First-principles data

K2PtCl6-type Rb2TiCl6, Sb at the Ti position, on 1 of 4 sublattice sites
functional: PET-OMat-S (machine-learned potential)
substitution energy: 4.28 eV